r2SCAN meta-GGA run on NaIO3 (space group Pnma) finished: B/G ratio = 1.62, longitudinal wave velocity = 3.74 km s⁻¹, transverse speed of sound = 2.18 km s⁻¹, Debye-averaged speed of sound = 2.42 km s⁻¹, Debye temperature TD = 293 K, minimum phonon thermal conductivity = 0.75 W m⁻¹ K⁻¹